Simulation summary

We ran r2SCAN+rVV10//rev-vdW-DF2 on adsorbed cyclo[CHCHCHCHCHCHCHCH] on η2-phase CuAl(001) with Al/Cu termination (lattice axes ordered b < c < a) (remark: the same calculation in rev-vdW-DF2 missed its lab check on binding energies) and found that its harmonic free energy of adsorption at 10 Pa (200 °C) is -1.32 eV, its harmonic free energy of adsorption at 10 Pa (300 °C) is -1.05 eV and its harmonic free energy of adsorption at 10 Pa (400 °C) is -0.77 eV. We ran PBEsol on HSE06 geometries on the (La_Zr–Ga_Zr) defect complex in monoclinic O2Zr (charge -1, spin 1/2, about C1 symmetry, nucleus: O with 3 Zr at 2.06 to 2.14 Å, 2.71 Å from the atom with the most spin) (remark: this charge is never the stable one) and found that its isotropic ¹⁷O hyperfine coupling a is -3.81 MHz, its axial ¹⁷O hyperfine coupling b (A∥ = a + 2b) is -4.71 MHz, its quadrupole coupling eQVzz/h of ¹⁷O is -0.35 MHz and its net spin on the atom (in its Voronoi cell) is 0.029 electrons. We ran r2SCAN+rVV10 on a single S adatom on bare InAs(110) (remark: not checked against measurements) and found that its adsorption energy from the free atom (negative if bound) is -3.122 eV. We ran r2SCAN+rVV10 on GaN(10-10), with one OH on each top Ga and one H on each top N, after replacing 1.0 OH per nm² by Cl (0.99 nm² cell) and found that its mean Bader charge before the modification (surface Ga bonded to 1 Cl of the added atoms) is 1.75 e, its mean Bader charge after the modification (surface Ga bonded to 1 Cl of the added atoms) is 1.68 e, its mean length of the intact back bonds to N before the modification (surface Ga bonded to 1 Cl of the added atoms) is 1.946 Å and its mean length of the intact back bonds to N after the modification (surface Ga bonded to 1 Cl of the added atoms) is 1.936 Å. When gaseous Mo(CO)5(NMe3) (name: pentacarbonyl(trimethylamine)molybdenum) is calculated with ωB97M-V without VV10//ωB97X-D3(BJ) (remark: not checked against measurements), the mean static electronic polarizability is 25.3 Å³. We ran DFT-r2SCAN on Ta (bcc) sigma-5 (310)[001] symmetric tilt boundary containing Cu (substitutional at the most open Ta site, one solute per 1.04 nm²) (remark: this method missed its lab check) and found that its segregation energy from a substitutional site in bulk Ta (negative if bound) is 0.96 eV. We ran r2SCAN+rVV10 on (001)-oriented polar orthorhombic ZrO2 (space group Pca2_1) between short-circuited (110)-oriented tungsten electrodes (8 cation planes thick, bcc W strained to fit the film, abrupt single-domain model, polarization counted from cubic fluorite, with 1 O removed for each outermost cation at its top interface, polarized away from the top interface, planes counted from the interface that the polarization points away from) (remark: not checked against measurements) and found that its mean cation Bader charge in cation plane 7 is 2.67 e and its mean cation Bader charge in cation plane 8 is 2.28 e. We ran HSE06 ΔSCF on an O atom (bonded to 4 Ga at 1.97 to 2.19 Å; 0.2 Å from the defect's centre; 1.4 Å into the GaN from the interface at the Ga face (0001) of GaN) at an N vacancy (charge 0; spin moment 1 μB; 1.3 Å into the GaN from the interface at the Ga face (0001) of GaN) in a stack of GaN capped with SiO2 on its polar surfaces (remark: atoms' shifts narrowly missed their lab check; one small model of the interface; the mean of any spin-split line; atoms move off their sites) and found that its core-level O 1s binding-energy shift (relative to the same atom without the defect) is 1.28 eV. When dissolved Os in B2Ti (space group P6/mmm, hexagonal) (chemical-potential range limited by precipitation of the pure elements or by vacancies forming spontaneously, without other compounds as competing phases) is calculated with PBEsol on r2SCAN geometries (remark: not checked against measurements; may not be converged with the cell's size; this route is in doubt), the equilibrium activation energy of diffusion as an interstitial, from its most stable site (Ti-rich) is 8.39 eV and the equilibrium activation energy of diffusion as an interstitial, from its most stable site (B-rich) is 11.78 eV. We ran ωB97X-D3(BJ) on the reactant complex of the gas-phase silylation Cu(iPr-amd) + SiH2Cl2 → Cu(SiHCl2) + HiPr-amd (singlet; HiPr-amd: N,N'-diisopropylacetamidine, iPr-amd: N,N'-diisopropylacetamidinate) and found that its H-N distance (bond that the reaction forms) is 3.23 Å and its H-N Mayer bond order (bond that the reaction forms) is 0.00. When a surface Ge atom (bonded to 3 Ge, and to N of the adsorbate; 0.7 Å below the adsorbate-free surface's top heavy atom) beside intact adsorbed N2H4 on clean (100) surface of germanium with p(2×2) ordering of buckled dimers (coverage = 0.78/nm2) is calculated with r2SCAN on r2SCAN+rVV10 geometries, the Bader charge of Ge (ground state) is 0.24 e and the Bader charge of Ge (with the core hole, counting its charge) is 0.04 e. When gaseous Ru(CO)2(tBu-dad) (name: dicarbonyl(1,4-di-tert-butyl-1,4-diazabutadiene)ruthenium) is calculated with r2SCAN-D4//ωB97X-D3(BJ) (remark: the singlet is spin-contaminated, so the true gap is probably about twice this; a ground state's spin is unsure), the electronic energy of the singlet relative to the triplet is 0.01 eV. When the reaction N(surface) + 1/2 O2(g) → O(surface) + 1/2 N2(g) on initially bare ZrN(100) with 2.4 N per 100 Å² replaced by O (surface unit cell of 0.84 nm²) is calculated with RPBE//r2SCAN+rVV10 (remark: not checked against measurements), the mean reaction energy (from zero up to this coverage) is -1.82 eV. When a C atom (in C6H18N3Si; bonded to 3 H and N; 4.7 Å above the adsorbate-free surface's top heavy atom; one of 5 alike) of reacted SiH(NMe2)3 (split into C6H18N3Si (on Pd) and H (on Pd)) on bare Pd(111) (coverage 0.95 per nm²) is calculated with r2SCAN on r2SCAN+rVV10 geometries (remark: other products may be lower; the hole is probably overscreened in this small cell; a charge-transfer final state, so the main line may lie higher), the Bader charge of C (with the core hole, counting its charge) is -0.75 e and the adsorbate's gain of Bader electrons with the core hole (which overstates the charge transfer) is 0.67. When the (Ga_Hf–C_O) defect complex in ordered Hf0.5Zr0.5O2 (space group Pc, monoclinic) (polar orthorhombic phase, Hf and Zr in alternate (001) planes, charge 0, spin 1/2, on the O site with 2 Hf and 1 Zr at a mean 2.11 Å, about C1 symmetry, nucleus: Zr with 7 O at 2.03 to 2.83 Å and 1 C at 2.31 Å, 2.31 Å from the atom with the most spin) is calculated with DFT-HSE06 (remark: this charge is never the stable one; the isotropic part is numerically unsure by about 3 MHz; the isotropic part lacks core polarization), the principal ⁹¹Zr hyperfine value (smallest in size) is 11.4 MHz, the principal ⁹¹Zr hyperfine value (middle in size) is 12.8 MHz and the principal ⁹¹Zr hyperfine value (largest in size) is 13.7 MHz. We ran DD-r2SCAN on the (C_Si–C_Si) defect complex in beta-N4Si3 (space group P63/m, hexagonal) (total magnetic moment 0 μB for q = 0 and 1 μB for q = -1, metastable configuration at q = -1) (remark: one charge is never the lowest (negative U); the pair isn't bound at some charges; such values missed their lab check) and found that its relaxation energy (charge 0, from the geometry of charge -1) is 1.22 eV, its Huang Rhys factor (charge 0, from the geometry of charge -1) is 12, its effective phonon energy (charge 0, along the 0/-1 configuration coordinate) is 93 meV, its relaxation energy (charge -1, from the geometry of charge 0) is 0.86 eV, its Huang Rhys factor (charge -1, from the geometry of charge 0) is 9.7 and its effective phonon energy (charge -1, along the 0/-1 configuration coordinate) is 80 meV.